Simulation summary

PBEsol ΔSCF on HSE06+D3(BJ) geometries predicts that a W atom (bonded to 5 Se at 2.47 to 2.55 Å; 2.6 Å from the defect's centre; 3.0 Å into the monolayer WSe2 from the interface) at a Se vacancy (charge -2; 1.6 Å into the monolayer WSe2 from the interface) in a stack of a-HfO2/1L-WSe2 heterostructure (remark: atoms' shifts narrowly missed their lab check; one small model of the interface) has a core-level W 4f binding-energy shift (relative to the mean line inside the monolayer WSe2 without the defect) of -1.15 eV, an initial-state part of the W 4f shift (relative to the mean line inside the monolayer WSe2 without the defect) of -1.09 eV and a final-state (screening) part of the W 4f shift (relative to the mean line inside the monolayer WSe2 without the defect) of -0.06 eV.
r2SCAN ΔSCF gives a nearest-neighbor Cl_S–Va_S pair in 2H-tungsten disulfide (2H polytype, at the measured lattice, charge +1, atom: W with 4 S at 2.39 Å and 1 Cl at 2.43 Å, 2.4 Å from the defect) (remark: such values missed their lab check, which had only other elements) a W 4f BE shift vs. pristine crystal of 0.61 eV, an initial-state W 4f binding-energy shift with respect to the pristine crystal of 0.72 eV and a ΔEB(W 4f) due to final-state effects (vs. the pristine host) of -0.11 eV.